First-principles data

According to PBEsol on HSE06 geometries, Be on Ga's site next to a vacancy of N in wurtzite GaN (space group P63mc) (charge +1, spin 1/2, about C3v symmetry, nucleus: Ga with 3 N at 1.90 to 1.91 Å, with the most spin, mean of 3 alike) (remark: this charge is never the stable one) has a ⁶⁹Ga quadrupole coupling constant of 74.3 MHz and a net spin within the atom's Voronoi cell of 0.175 electrons.
At the DFT-HSE06 level, the Zn-Cl pair (Zn_{Ga}–Cl_{O}) in β-Ga2O3 (space group No. 12) (charge +1, spin 1/2, on the Ga site with 4 O at a mean 1.84 Å and the O site with 3 Ga at a mean 1.91 Å, about C1 symmetry, nucleus: Ga with 4 O at 1.81 to 1.89 Å, 3.26 Å from the atom with the most spin) (remark: the sign means little, as η is near 1) shows a ⁶⁹Ga quadrupole coupling constant of -25.9 MHz and an EFG asymmetry parameter η of 0.93.